Calculated properties

DFT-PBEsol run on Ga3B3As2N4 (Cm) (remark: doubtful: the cell and its end members may not have kept one structure) finished: E_mix (ref. GaBN2 and GaBAs2, both P3m1) = 255.8 meV/atom